crystal & space group & system & method & result \\
\hline
CsSrAsSe4 & P2_12_12_1 & - & r2SCAN+rVV10 & ΔEf -1.13 eV/atom \\
CsTl4Al5Ge5O20 & P-4 & - & DFT-HSE06 & calculated direct gap Eg^dir 4.82 eV; density 4.43 g/cm³; energy relative to the most stable decomposition products -4 meV atom⁻¹ \\
CuAu-ordered GaAlN2 & P-4m2 & temperature: 300, grain: 20 & Boltzmann equation in PET-MAD, on a structure that the potential relaxed and DFT didn't & average κL at 300 K (MLIP, BTE) 139.55 W/(m·K); BTE-calculated κ_latt in the direction of easiest heat flow at 300 K (ML interatomic potential) 150.03 W/(m·K); Boltzmann-transport lattice thermal conductivity κl along the poorest-conducting direction at 300 K from a machine-learned force field 118.58 W/(m·K); lattice thermal conductivity anisotropy ratio κ_max/κ_min at 300 K (BTE, machine-learned potential) 1.27; MLIP-BTE average κ_lat at 300 K with no isotope scattering 149.12 W/(m·K); avg. phonon linewidth/frequency (300 K, BTE, ML potential) 0.30 % \\
K15Bi17O32 & C2 & - & r2SCAN+rVV10 & net magnetization 0.00 Bohr magnetons per atom \\
FeCo3 & P6_3/mmc & - & DFT-r2SCAN & net magnetization 2.06 Bohr magnetons per atom \\
Zn4In5RhV2O18 & C2/m & - & DFT-r2SCAN & density 6.34 g/cm³; energy relative to the most stable decomposition products 17 meV atom⁻¹; cohesive energy per atom 4.67 eV/atom \\
Ba2SiSb4 & C2/m & - & Boltzmann equation in r2SCAN & fractional contribution of intermode tunnelling to κph at T = 300 K from the phonon Boltzmann equation in r2SCAN 8.35 %; average phonon linewidth-to-frequency ratio at 300 K from the Boltzmann transport equation with r2SCAN 1.90 % \\
Hg3Be4Te7 & C2 & - & DFT-r2SCAN & K0 50 GPa \\
In3AsS3 & Cm & - & r2SCAN's bands fitted to HSE06's (with spin-orbit coupling) & HSE06+SOC band gap of the bands used 1.25 eV \\
Cs2Au2Cd & Immm & - & r2SCAN+rVV10 & net magnetization 0.00 Bohr magnetons per atom \\
RhIr2Sn3 & Amm2 & - & DFT-r2SCAN & K0 164 GPa \\
Ga5As3S3 & Pmm2 & - & r2SCANh & calculated Eg 1.83 eV \\